zircon-type ZrSiO4, Al_Si-Al_Si associate, charge -1, spin 1/2, about Cs symmetry, nucleus: Al with 4 O at 1.73 Å, part of the defect, 3.3 Å from the atom with the most spin by HSE06 hybrid DFT (remark: this charge is never the stable one; the isotropic part lacks core polarization) → smallest-magnitude principal value of the ²⁷Al hyperfine tensor -1.84 MHz, principal ²⁷Al hyperfine coupling of second-largest magnitude -2.90 MHz, principal ²⁷Al hyperfine coupling of largest magnitude -3.28 MHz
α-aluminum(III) oxide in R-3c, C_O-Ga_Al associate, charge +1, spin 1/2, about C1 symmetry, nucleus: Al with 5 O at 1.87 to 2.01 Å and 1 C at 1.94 Å, 1.94 Å from the atom with the most spin by HSE06 hybrid DFT (remark: this charge is never the stable one; the isotropic part lacks core polarization) → smallest-magnitude principal value of the ²⁷Al hyperfine tensor -30.5 MHz, principal ²⁷Al hyperfine coupling of second-largest magnitude -32.5 MHz, principal ²⁷Al hyperfine coupling of largest magnitude -33.5 MHz
wurtzite aluminium nitride in P6_3mc, Mn_Al, charge 0, spin 2, about C3v symmetry, nucleus: Al with 4 N at 1.89 to 1.92 Å, 4.93 Å from the atom with the most spin by HSE06 hybrid DFT (remark: the isotropic part lacks core polarization) → smallest-magnitude principal value of the ²⁷Al hyperfine tensor 0.08 MHz, principal ²⁷Al hyperfine coupling of second-largest magnitude 0.08 MHz, principal ²⁷Al hyperfine coupling of largest magnitude 0.53 MHz
4H-carborundum in P6_3mc, Al_Si-C_Si associate, 4H polytype, charge 0, spin 1/2, on the quasi-cubic site of Si and the quasi-cubic site of Si, about C1 symmetry, nucleus: Al with 4 C at 1.95 to 2.16 Å, part of the defect, 2.16 Å from the atom with the most spin by HSE06 hybrid DFT (remark: the isotropic part lacks core polarization) → smallest-magnitude principal value of the ²⁷Al hyperfine tensor -22.6 MHz, principal ²⁷Al hyperfine coupling of second-largest magnitude -58.3 MHz, principal ²⁷Al hyperfine coupling of largest magnitude -59.3 MHz
ordered Hf0.5Zr0.5O2 in Pc, Al_Zr-Ti_Hf associate, polar orthorhombic phase, Hf and Zr in alternate (001) planes, charge 0, spin 1/2, about C1 symmetry, nucleus: Al with 6 O at 1.92 to 1.98 Å, part of the defect, 1.97 Å from the atom with the most spin by HSE06 hybrid DFT (remark: a lower, rearranged state exists; the isotropic part lacks core polarization) → smallest-magnitude principal value of the ²⁷Al hyperfine tensor -21.2 MHz, principal ²⁷Al hyperfine coupling of second-largest magnitude -23.9 MHz, principal ²⁷Al hyperfine coupling of largest magnitude -24.3 MHz
elemental silicon-I, Al_Si-Au_Si associate, charge 0, spin 1, about C3v symmetry, nucleus: Al with 3 Si at 2.43 Å and 1 Au at 2.56 Å, part of the defect, 2.56 Å from the atom with the most spin by HSE06 hybrid DFT (remark: the ground state is unsure; the isotropic part lacks core polarization) → smallest-magnitude principal value of the ²⁷Al hyperfine tensor -10.9 MHz, principal ²⁷Al hyperfine coupling of second-largest magnitude -10.9 MHz, principal ²⁷Al hyperfine coupling of largest magnitude -12.1 MHz